Simulation summary

r2SCAN meta-GGA run on low-density a-InGaZnO₄ (ρ = 4.75 g/cm³), O atom (bonded to 2 Ga and 1 Zn; 2.95 Å from the defect) at an O vacancy holding one H (charge +1; as H on metal; the missing O was bonded to 2 Ga and 1 Zn; nearest metals Zn at 2.0 Å, Ga at 2.5 Å, Ga at 3.3 Å, In at 3.6 Å and In at 3.7 Å) (remark: not checked against measurements; a learned potential made the glass; includes a lasting rearrangement of the glass; without the cell's charged background, about 0.2 eV higher per unit of positive charge; with the core hole its sign may differ) finished: initial-state O 1s binding-energy shift (relative to its element's mean in the defect-free film) = 0.11 eV, initial-state O 1s binding-energy shift (relative to the same atom without the defect) = -0.15 eV